| formula | system | method | remark | ⁶⁷Zn quadrupolar coupling constant C_Q [MHz] |
|---|---|---|---|---|
| InGaZnO4 (amorphous, low density, 5.24 g/cm³) | Zn atom (bonded to 4 O at 1.94 to 2.14 Å), quenched sample no. 8, free of defects | HSE06 on r²SCAN geometries | such values missed their lab check; a learned potential made the glass | 29.8 |